At the transition-state theory on r2SCAN+rVV10 (no better than guessing on published processes) level, the initial uptake of RuO4 after the inhibitor isopropanol (100 Pa; a full layer wherever it stays) on clean (100) face of TiN versus amorphous Si3N4 carrying 4.3 NH2 and 4.3 NH groups per square nanometer (precursor gas at 10 Pa) (remark: this method missed its lab check on sticking probabilities; first steps on ideal surfaces, not a film's selectivity; one patch of a glass that a learned potential made; the limits are for a further step that takes 1 s or no time; the slab has a lower form; this approach missed its lab check on selectivity; uptake on Si3N4 is rough; uptake on TiN(100) is rough) shows a lower end of the estimated range of log10 of the TiN(100) versus Si3N4 uptake-rate ratio at 150 °C of 7.5, a lower end of the estimated range of log10 of the TiN(100) versus Si3N4 uptake-rate ratio at 250 °C of 6.9, a lower end of the estimated range of log10 of the TiN(100) versus Si3N4 uptake-rate ratio at 350 °C of 6.4, a log10(r_TiN(100)/r_Si3N4) upper bound (150 °C) of 10.4, a log10(r_TiN(100)/r_Si3N4) upper bound (250 °C) of 9.2 and a log10(r_TiN(100)/r_Si3N4) upper bound (350 °C) of 8.4.